First-principles data

## Mg3Zn3S5Se (space group P3m1), lattice parameters set to Cd3Zn3S5Se values
PBEsol results
mean distance to the nearest neighbour: 2.399 Å
mean distance from the Mg site to its 4 nearest neighbours: 2.476 Å

## K2TaVO6 (potassium tantalum vanadium oxide) (space group Fm-3m), lattice parameters set to K2TaNbO6 values
PBEsol results
mean distance to the nearest neighbour: 2.131 Å
mean distance from the V site to its 6 nearest neighbours: 1.947 Å

## InGaSe2 (indium gallium selenide) (space group P-6m2), (0001) biaxial strain, ε_∥ = +1.6%, ε_⊥ = 0
r²SCAN+D3(BJ) results
mean distance to the nearest neighbour: 2.553 Å
shortest distance from Ga to its first shell of neighbours: 2.439 Å
longest distance from Ga to its first shell of neighbours: 2.516 Å

## intermetallic TaRuCo2 (space group P4/mmm), [001], [110] shear strain component = +4.5%
PBE results
mean distance to the nearest neighbour: 2.595 Å
shortest distance from Co to its first shell of neighbours: 2.595 Å
longest distance from Co to its first shell of neighbours: 2.679 Å

## SnWO5 (tin tungsten oxide) (space group Pmc2_1), (100) biaxial strain, ε_∥ = +1.6%, ε_⊥ = 0
PBE results
mean distance to the nearest neighbour: 1.886 Å
shortest distance from W to its first shell of neighbours: 1.813 Å
longest distance from W to its first shell of neighbours: 1.888 Å

## Re2Se3Te (space group P3m1), lattice parameters set to W2Se3Te values
PBE+D3(BJ) results
mean distance to the nearest neighbour: 2.550 Å
mean distance from the Re site to its 6 nearest neighbours: 2.574 Å

## PtSe2, sheet
PBEsol results
mean distance to the nearest neighbour: 2.499 Å
height between the outermost atoms: 2.593 Å
lattice constant a: 3.700 Å
mean distance from the Pt site to its 6 nearest neighbours: 2.499 Å

## Cs2AuGaCl6 (space group Fm-3m), on the lattice of Cs2AgGaCl6
PBEsol results
mean distance to the nearest neighbour: 2.676 Å
mean distance from the Au site to its 6 nearest neighbours: 2.653 Å

## trigonal Se, +2% axial strain along [0001] at fixed cross-section
PBE+D3(BJ) results
mean distance to the nearest neighbour: 2.450 Å
shortest distance from Se to its first shell of neighbours: 2.450 Å
longest distance from Se to its first shell of neighbours: 2.450 Å

## Nb4ZrC2N3 (space group P-6m2), lattice parameters set to Nb4VC2N3 values
PBEsol results
mean distance to the nearest neighbour: 2.167 Å
mean distance from the Zr site to its 6 nearest neighbours: 2.286 Å

## Al2NP (space group Cm), lattice parameters set to Ga2NP values
PBEsol results
mean distance to the nearest neighbour: 2.055 Å

## CrSiTe3, nanosheet, isotropic in-plane strain of +1%
PBE results
mean distance to the nearest neighbour: 2.549 Å
height between the outermost atoms: 3.417 Å
shortest distance from Cr to its first shell of neighbours: 2.792 Å
longest distance from Cr to its first shell of neighbours: 2.792 Å

## Mg4ZnCdO6 (magnesium zinc cadmium oxide) (space group Pm), (001) biaxial strain, ε_∥ = +1%, ε_⊥ = 0
r²SCAN results
mean distance to the nearest neighbour: 2.126 Å
shortest distance from Mg to its first shell of neighbours: 2.082 Å
longest distance from Mg to its first shell of neighbours: 2.187 Å

## VPt2 (space group Immm), on the lattice of VNi2
PBEsol results
mean distance to the nearest neighbour: 2.455 Å
mean distance from the Pt site to its 12 nearest neighbours: 2.498 Å

## BaCaSn2O6 (barium calcium tin oxide) (space group Amm2), lattice parameters set to BaCaTi2O6 values
r²SCAN results
mean distance to the nearest neighbour: 2.094 Å
mean distance from the Sn site to its 6 nearest neighbours: 1.973 Å

## InGa3Te2Se2 (space group P3m1), +2% axial strain along [0001] at fixed cross-section
PBE+D3(BJ) results
mean distance to the nearest neighbour: 2.579 Å
shortest distance from Ga to its first shell of neighbours: 2.453 Å
longest distance from Ga to its first shell of neighbours: 2.654 Å

## HgMg2Se3 (mercury magnesium selenide) (space group P-3m1), lattice parameters set to PbMg2Se3 values
PBE results
mean distance to the nearest neighbour: 2.855 Å
mean distance from the Hg site to its 6 nearest neighbours: 2.960 Å

## Cs2TlBiBr6 (cesium thallium bismuth bromide) (space group Fm-3m), (001) biaxial strain, ε_∥ = -2.4%, ε_⊥ = 0
PBE results
mean distance to the nearest neighbour: 3.138 Å
shortest distance from Br to its first shell of neighbours: 2.842 Å
longest distance from Br to its first shell of neighbours: 3.169 Å

## ZnSiO3 (space group Imm2), (100) biaxial strain, ε_∥ = +2.4%, ε_⊥ = 0
PBEsol results
mean distance to the nearest neighbour: 1.862 Å
shortest distance from O to its first shell of neighbours: 1.801 Å
longest distance from O to its first shell of neighbours: 2.037 Å

## MoSi3C4 (space group Cm), -3% uniaxial strain along [001], other dimensions held
PBE results
mean distance to the nearest neighbour: 1.892 Å
shortest distance from C to its first shell of neighbours: 1.845 Å
longest distance from C to its first shell of neighbours: 2.114 Å

## Li2CoMn3O8 (lithium cobalt manganese oxide) (space group R-3m), +3% axial strain along [11-20] at fixed cross-section
PBE results
mean distance to the nearest neighbour: 1.940 Å
shortest distance from O to its first shell of neighbours: 1.927 Å
longest distance from O to its first shell of neighbours: 1.996 Å

## Zr3MoN4 (zirconium molybdenum nitride) (space group Cmmm), +1.5% axial strain along [010] at fixed cross-section
PBEsol results
mean distance to the nearest neighbour: 2.242 Å
shortest distance from N to its first shell of neighbours: 2.241 Å
longest distance from N to its first shell of neighbours: 2.299 Å

## AuAsF4 (space group Cmmm), lattice parameters set to AuSbF4 values
r²SCAN+D3(BJ) results
mean distance to the nearest neighbour: 2.139 Å
mean distance from the As site to its 6 nearest neighbours: 2.130 Å

## ZrPtSi (zirconium platinum silicide) (space group Pnma), (001) biaxial strain, ε_∥ = +2.25%, ε_⊥ = 0
PBEsol results
mean distance to the nearest neighbour: 2.595 Å
shortest distance from Si to its first shell of neighbours: 2.500 Å
longest distance from Si to its first shell of neighbours: 2.877 Å

## intermetallic RuCo (space group R-3m), lattice parameters set to RuIr values
PBEsol results
mean distance to the nearest neighbour: 2.684 Å
mean distance from the Co site to its 12 nearest neighbours: 2.685 Å

## HfV3Se8 (hafnium vanadium selenide) (space group P1), lattice parameters set to HfZr3Se8 values
PBEsol results
mean distance to the nearest neighbour: 2.553 Å
mean distance from the V site to its 7 nearest neighbours: 2.665 Å

## CoSi (cobalt silicide) (space group Pm-3m), lattice parameters set to OsSi values
PBEsol results
mean distance to the nearest neighbour: 2.541 Å
mean distance from the Co site to its 8 nearest neighbours: 2.541 Å

## Ga4Al2P5Sb (space group Cm), +1.6% biaxial strain in the (010) plane, other dimensions held
PBEsol results
mean distance to the nearest neighbour: 2.400 Å
shortest distance from P to its first shell of neighbours: 2.353 Å
longest distance from P to its first shell of neighbours: 2.453 Å

## GeSe, nanosheet, isotropic in-plane strain of -0.5%
PBE results
mean distance to the nearest neighbour: 2.557 Å
height between the outermost atoms: 1.455 Å
shortest distance from Ge to its first shell of neighbours: 2.557 Å
longest distance from Ge to its first shell of neighbours: 2.557 Å

## GaTe (gallium telluride), nanosheet
PBE results
mean distance to the nearest neighbour: 2.588 Å
height between the outermost atoms: 5.014 Å
lattice constant a: 4.138 Å
mean distance from the Te site to its 3 nearest neighbours: 2.707 Å

## Zr2SeTe3 (space group P3m1), [11-20], [0001] shear strain component = +1.5%
PBE+D3(BJ) results
mean distance to the nearest neighbour: 2.817 Å
shortest distance from Zr to its first shell of neighbours: 2.682 Å
longest distance from Zr to its first shell of neighbours: 2.908 Å

## CaTiO3 (calcium titanium oxide) (space group Pm-3m), lattice parameters set to CaSnO3 values
PBE results
mean distance to the nearest neighbour: 2.202 Å
mean distance from the Ti site to its 6 nearest neighbours: 2.033 Å